We ran PBEsol on HSE06 geometries on a La-on-Zr substitution neighboring a Si-on-Zr substitution in monoclinic ZrO2 (charge 0, spin 1/2, about C1 symmetry, nucleus: Zr with 7 O at 2.06 to 2.28 Å, 2.19 Å from the atom with the most spin) (remark: a lower, rearranged state exists; the isotropic part is numerically unsure by about 3 MHz; the isotropic part lacks core polarization) and found that its isotropic ⁹¹Zr HFCC is 6.56 MHz.